HSE06-D3(BJ)//r2SCAN+rVV10 run on hydroxylated (-111) surface of monoclinic ZrO2, with 4.5 bridging OH groups per nm², reaction O-H* + SiMe2(NMe2)2 → O-SiMe2(NMe2)* + HNMe2 (SiMe2(NMe2)2 = bis(dimethylamino)dimethylsilane), 1.33 nm² cell (remark: r2SCAN+rVV10 missed its lab check on barriers; includes a rearrangement of the surface) finished: activation barrier (from the adsorbed state) = 1.08 eV
RPBE//r2SCAN+rVV10 run on clean TiN(100) surface, reaction pyridine → C5H4N* + H* (by C-H scission, on the surface's metal atoms), 1.16 nm² cell (remark: r2SCAN+rVV10 missed its lab check on barriers; its electronic state is in doubt) finished: activation barrier (from the adsorbed state) = 0.64 eV, transition-state energy (relative to the separated reactants) = 1.13 eV
rev-vdW-DF2//r2SCAN+rVV10 run on fluorinated monoclinic HfO2(-111), with 18.3 F per nm², ligand transfer F* + AlCl(CH3)2 → Cl* + AlF(CH3)2, which hands Cl to a top Hf atom (originally bonded to 5 F and 3 O; already with 1 Cl in place of as many F), 1.31 nm² cell (remark: r2SCAN+rVV10 missed its lab check on barriers; a lower path may exist; the starting surface has a lower form; the surface is metastable, as it has a lower form) finished: activation barrier (from the adsorbed state) = 0.81 eV, transition-state energy (relative to the separated reactants) = -0.34 eV, reverse barrier (from the adsorbed products) = 0.23 eV
optB88-vdW//r2SCAN+rVV10 run on Mo (110), bare, reaction Et2S → C2H5S* + C2H5* (Et2S = diethyl sulfide), 1.12 nm² cell (remark: r2SCAN+rVV10 missed its lab check on barriers) finished: activation barrier (from the adsorbed state) = 0.80 eV, transition-state energy (relative to the separated reactants) = -1.30 eV
HSE06-D3(BJ)//r2SCAN+rVV10 run on dehydrated a-SiO2 (1.4 free OH nm⁻², strained and exposed Si), reaction SiH3Me → SiCH5* + H* (SiH3Me = methylsilane), 1.45 nm² cell (remark: r2SCAN+rVV10 missed its lab check on barriers; one patch of a glass that a learned potential made; the slab has a lower form) finished: activation barrier (from the adsorbed state) = 0.41 eV, transition-state energy (relative to the separated reactants) = -0.12 eV
r2SCAN+rVV10 run on clean GaN(000-1) with a 2×2 Ga-adatom reconstruction, reaction HCl(g) → Cl* + H* (dissociative adsorption; Cl goes to the Ga adatom and H to the N rest atom) at an adatom and the nearest rest atom (bare Ga and bare N), 1.05 nm² cell (remark: this method missed its lab check on barriers; no saddle was found) finished: activation barrier (from the start of the path) = 0.00 eV
PBE0-D3(BJ) on r2SCAN+rVV10 geometries run on borophosphosilicate glass with a 3:2:14 molar ratio of boron to phosphorus to silicon (model composition Si28B6P4O75), reaction P=O + NH3 → P(NH2)-OH of one molecule with one P=O bond, mean over 3 typical bonds (remark: barely checked against measurements; the glass is a bond-switching model; probably about 0.2 eV too low, to judge by coupled cluster on molecules; at some sites it includes the molecule's move from another atom, where it may react more easily) finished: activation barrier (from the molecule's lowest state beside the bond) = 1.47 eV
RPBE//r2SCAN+rVV10 run on Cl-Si(100) surface (2×1, 1 Cl on each dimer atom), etch step (*Si)2(*SiCl)CCl + HCl(g) → (*Si)(*SiCl)CHCl + *SiCl (HCl breaking the C-Si back bond; C in place of the reacting Si atom), 1.18 nm² cell (remark: r2SCAN+rVV10 missed its lab check on barriers; a higher saddle may lie on the way) finished: activation barrier (from the adsorbed state) = 2.43 eV, transition-state energy (relative to the separated reactants) = 2.49 eV, reverse barrier = 1.83 eV, overall barrier (largest rise from any state to a later one) = 2.49 eV
HSE06-D3(BJ)//r2SCAN+rVV10 with a ωB97M-V cluster correction run on 2×1-reconstructed Si0.5Ge0.5(100) surface, one Cl per dimer atom, etch step Cl2(g) → Cl (held as an anion, near the surface but with no covalent bond to it) + Cl (on the site's own Si and its neighbour Ge), with the surface's Si-Ge parted (the first reaction of Cl2 near the Si-Ge back bond of (*Ge)(*GeCl)(*Si)SiCl), 1.22 nm² cell (remark: r2SCAN+rVV10 missed its lab check on barriers; another bond may react more easily; one random arrangement of the alloy) finished: activation barrier (from the adsorbed state) = 0.93 eV, transition-state energy (relative to the separated reactants) = 0.75 eV, reverse barrier = 0.54 eV, overall barrier (largest rise from any state to a later one) = 0.93 eV
ωB97M-V//r2SCAN+rVV10 run on amorphous MoO3 with 4.1 OH per nm² (a model of molybdenum's native oxide), reaction O-H* + MoF6 → O-MoF5* + HF, 1.46 nm² cell (remark: r2SCAN+rVV10 missed its lab check on barriers; a higher saddle may lie on the way; an unconfirmed saddle; one patch of a glass that a learned potential made) finished: activation barrier (from the adsorbed state) = 1.02 eV, transition-state energy (relative to the separated reactants) = 0.78 eV
r2SCAN+rVV10 run on adsorbate-free Ge(001)-(2×1), reaction SiH3Cl(g) → SiH2Cl* + H* (dissociative adsorption) at the two atoms of one dimer (bare Ge and bare Ge), 2.56 nm² cell (remark: this method missed its lab check on barriers) finished: activation barrier (from the adsorbed state) = 0.41 eV, transition-state energy (relative to the separated reactants) = 0.04 eV, reverse barrier = 1.68 eV, overall barrier (largest rise from any state to a later one) = 0.41 eV
optB88-vdW//r2SCAN+rVV10 run on amorphous Ta2O5 with 4.7×10¹⁴ OH/cm², reaction HfI4 → HfI3* + I*, 1.27 nm² cell (remark: r2SCAN+rVV10 missed its lab check on barriers; a lower path may exist; includes a surface proton's move; one patch of a glass that a learned potential made; the saddle covers only part of the step; the slab has a lower form) finished: activation barrier (from the adsorbed state) = 0.92 eV
r2SCAN+rVV10 run on β-Si3N4(0001) with surface group densities of 6.0 nm⁻² for NH2 and 6.0 nm⁻² for NH, etch step (*N)2(*NH)SiH + HF(g) → (*N)2(*NH)SiF + H2(g) (HF replacing H), 1.50 nm² cell (remark: this method missed its lab check on barriers) finished: activation barrier (from the adsorbed state) = 1.58 eV, transition-state energy (relative to the separated reactants) = 0.96 eV, reverse barrier (from the adsorbed products) = 2.66 eV
RPBE//r2SCAN+rVV10 run on Ru (0001), bare, reaction C5HF6O2* + H2 → Hhfac + H* at a full inhibitor layer of hexafluoroacetylacetone (enol) (bound by Hhfac → C5HO2F6* + ½ H2; 2.5 per nm²), 1.57 nm² cell (remark: r2SCAN+rVV10 missed its lab check on layers' densities and losses; the adsorbed molecule has a nearly broken bond) finished: activation barrier (from the adsorbed state) = 0.70 eV
r2SCAN+rVV10 run on amorphous Al2O3 with 7.2×10¹⁴ OH/cm², reaction O-H* + APTES → O-Si(OEt)2(C3H8N)* + EtOH (APTES = (3-aminopropyl)triethoxysilane), 1.11 nm² cell (remark: this method missed its lab check on barriers; crowded by its periodic images; one patch of a glass that a learned potential made; the slab has a lower form) finished: activation barrier (from the adsorbed state) = 1.27 eV, transition-state energy (relative to the separated reactants) = -1.04 eV
r2SCAN+rVV10 run on Si(001)-(2×1):H with one C atom in the nearest like top-layer position not directly bonded to the reaction site, which is itself not part of the H coverage, reaction SiH2Cl2(g) → SiH2Cl* + Cl* (dissociative adsorption) at the two atoms of one dimer (bare Si and bare Si), 2.36 nm² cell (remark: this method missed its lab check on barriers) finished: activation barrier (from the adsorbed state) = 0.12 eV, transition-state energy (relative to the separated reactants) = -0.30 eV, reverse barrier = 2.09 eV, overall barrier (largest rise from any state to a later one) = 0.12 eV